Q: What does r²SCAN give for a regular In-O bond near the interface of amorphous Al2O3 on bixbyite In2O3(001) (0.6 Å into the bixbyite In2O3 from interface 2, total charge 0, reaction: In-O + H2O → In-OH + H-O) (remark: one path at one site in one model; not checked against measurements)?
A: The energy of the transition state relative to the neutral site alone and H2O in the gas is 1.11 eV and the energy of the final state relative to the neutral site alone and H2O in the gas is 0.84 eV.